When monoclinic MgCd₂ZnS₄ (magnesium cadmium zinc sulfide) (Cm, monoclinic) (in the MgCd₂ZnSe₄ lattice) is calculated with vdW-DF-C09, the theoretical lowest direct band-gap energy E_dir is 1.287 eV. When CuPt-ordered AsIn₂Sb (R3m, rhombohedral) is calculated with DFT (PBE), the lowest q = 0 optical phonon frequency ν_opt (minus sign if imaginary) is 36.72 cm^-1. We ran DFT (PBE) on hexagonal intermetallic Hf₆CoBi₂ (P6̄2m, hexagonal) and found that its D(E) averaged from about 0.2 eV below to about 0.2 eV above EF is 0.644 states/eV per atom. We ran GW (G0W0@PBE) on monoclinic PtS₂Se₂Ti (Pm, monoclinic) and found that its theoretical bandgap is 0.65 eV.